Calculated properties

HSE06 on r2SCAN geometries run on low-density amorphous InGaZnO₄ (5.53 g/cm³), O atom (bonded to 2 In and 2 Zn; 3.06 Å from the defect) at interstitial H (charge -1; as a hydroxyl; nearest metals In at 2.5 Å, In at 2.7 Å, Zn at 2.7 Å, In at 2.7 Å and In at 2.9 Å) (remark: such values missed their lab check; a learned potential made the glass; metals trap two of the electrons, and in HSE06 such forms are almost never as stable as charge +1; includes a lasting rearrangement of the glass) finished: C_Q(¹⁷O) = -2.28 MHz